Relaxed structures from a DFT study of the aqueous cleavage of the Si-N bond of Si(CH2SiH3)(OH)2-NHSiH3 (a cluster model of SiCN) by HO2⁻ (keeping its O-O bond); 3 further explicit waters

They can include metastable forms and fragments. Learned potentials proposed many of the starting structures.

The reactants' complex (1 C, 18 H, 1 N, 7 O and 3 Si atoms, charge -1, singlet), relaxed in B3LYP-D4 in a continuum of water:
30
pbc="F F F"
O -0.264 -1.352 -0.106
Si 0.534 -0.044 0.393
O 1.3 0.698 -0.892
C 1.828 -0.46 1.674
Si 2.893 0.947 2.283
N -0.519 1.192 1.013
Si -0.808 2.755 0.352
O 0.127 -0.491 -3.119
O 0.023 -1.846 -2.627
O -2.823 -0.963 -0.56
O -2.432 0.246 -2.948
O 0.138 -3.667 1.119
H -0.829 -0.189 -3.135
H 0.958 0.408 -1.767
H 1.312 -0.892 2.551
H 2.484 -1.253 1.272
H 3.916 0.475 3.257
H 2.079 1.987 2.967
H 3.622 1.606 1.166
H -1.041 0.971 1.861
H -1.308 2.709 -1.048
H 0.407 3.615 0.339
H -1.836 3.427 1.189
H -0.076 -1.703 -1.618
H -1.85 -1.11 -0.33
H -3.149 -0.348 0.113
H -2.999 -0.192 -3.601
H -2.658 -0.18 -2.077
H 0.004 -2.781 0.667
H 0.965 -3.565 1.612

The products' complex (1 C, 18 H, 1 N, 7 O and 3 Si atoms, charge -1, singlet), relaxed in B3LYP-D4 in a continuum of water:
30
pbc="F F F"
O 0.238 2.303 -0.978
Si -0.323 0.778 -0.669
O 0.822 -0.329 -0.67
C -1.752 0.454 -1.819
Si -3.168 1.675 -1.85
N 0.728 -1.409 2.081
Si -0.424 -2.67 2.399
O -1.149 0.831 0.833
O -0.239 1.134 1.931
O 3.276 0.177 0.02
O 0.178 -2.825 -1.277
O 2.81 2.835 -0.189
H 1.166 2.52 -0.715
H 1.606 -1.452 2.602
H -2.164 -0.544 -1.588
H -1.337 0.392 -2.841
H -2.696 3.048 -2.17
H -3.872 1.727 -0.542
H -4.175 1.299 -2.881
H 0.93 -1.232 1.085
H -0.766 -2.636 3.843
H 0.052 -4.044 2.078
H -1.633 -2.394 1.588
H 2.32 -0.047 -0.236
H 3.365 -0.104 0.943
H 0.115 0.214 2.149
H -0.767 -2.911 -1.09
H 0.397 -1.872 -1.049
H 3.1 1.889 -0.09
H 3.361 3.196 -0.9

An intermediate (1 C, 18 H, 1 N, 7 O and 3 Si atoms, charge -1, singlet), relaxed in B3LYP-D4 in a continuum of water:
30
pbc="F F F"
O -1.754 -0.484 1.15
Si -0.503 -0.194 0.011
O -1.314 1.258 -0.631
C -0.618 -1.104 -1.633
Si 0.933 -0.983 -2.658
N 0.935 0.703 0.431
Si 1.308 2.337 0.04
O 0.374 -1.637 0.841
O -0.486 -2.789 1.029
O -1.327 2.24 -3.136
O -1.003 -0.107 3.824
O 1.46 -1.367 3.27
H -2.581 -0.021 0.954
H -1.567 1.926 0.022
H -0.804 -2.176 -1.455
H -1.452 -0.72 -2.242
H 0.81 -1.759 -3.926
H 1.241 0.419 -3.045
H 2.119 -1.521 -1.939
H 1.68 0.202 0.911
H 0.373 3.323 0.65
H 1.346 2.628 -1.416
H 2.664 2.619 0.586
H -1.313 -2.359 1.334
H -0.408 2.186 -3.436
H -1.304 1.873 -2.213
H -1.328 -0.205 2.901
H -0.119 -0.534 3.787
H 1.092 -1.496 2.35
H 1.547 -2.259 3.637

An intermediate (1 C, 18 H, 1 N, 7 O and 3 Si atoms, charge -1, singlet), relaxed in B3LYP-D4 in a continuum of water:
30
pbc="F F F"
O -0.515 -1.657 0.604
Si 0.242 -0.172 0.484
O -0.399 0.952 -0.578
C 1.322 0.452 1.889
Si 1.709 2.275 1.78
N -1.49 0.45 1.662
Si -2.99 0.651 0.726
O 1.627 -0.658 -0.454
O 1.306 -1.2 -1.788
O 0.979 -3.586 -0.836
O -1.202 -1.518 -2.75
O 1.146 1.102 -2.938
H -0.032 -2.39 0.164
H 0.12 1.089 -1.4
H 0.862 0.252 2.871
H 2.283 -0.088 1.866
H 2.366 2.613 0.49
H 2.621 2.708 2.874
H 0.471 3.095 1.889
H -1.586 -0.254 2.4
H -3.032 2.031 0.202
H -4.151 0.443 1.63
H -3.059 -0.348 -0.358
H -1.258 1.325 2.141
H 1.162 -2.72 -1.333
H 0.395 -4.093 -1.419
H -1.853 -1.141 -2.141
H -0.324 -1.358 -2.306
H 1.973 1.581 -2.782
H 1.306 0.161 -2.586

A reactant or product on its own (1 C, 8 H, 4 O and 2 Si atoms, singlet), relaxed in B3LYP-D4 in a continuum of water:
15
pbc="F F F"
O 1.099 -2.29 1.413
O 1.06 -0.925 0.916
Si 0.001 -0.808 -0.395
O 0.441 -1.883 -1.553
O -1.526 -1.204 0.034
C 0.084 0.969 -0.856
Si -0.396 2.239 0.443
H 0.721 -2.181 2.306
H 1.35 -1.87 -1.891
H -1.783 -2.136 0.108
H -0.575 1.11 -1.731
H 1.112 1.194 -1.193
H 0.533 2.189 1.6
H -1.775 1.992 0.938
H -0.346 3.604 -0.139
